Computed values

Within r2SCAN, AgCuBi (No. 139) (uniaxial strain ε = +2.4% along [100]) is found to have a volume of 20 Å³ per atom.